Calculated properties

H/Ge(111) at a coverage of one H on every top-layer Ge atom, etch step (*Ge)3GeH + H2O(g) → (*Ge)3Ge(OH) + H2(g) (H2O replacing H), 1.25 nm² cell; r2SCAN+rVV10; length of the new germanium–oxygen bond in the reaction product 1.81 angstrom
dehydrated surface of amorphous SiO2 bearing strained, exposed Si centers and 1.4 free OH groups per square nanometer, reaction O-H* + GeH4 → O-GeH3* + H2, 1.45 nm² cell; r2SCAN+rVV10 (remark: one patch of a glass that a learned potential made; the slab has a lower form); d_Ge-O (new bond, product state) 1.80 angstrom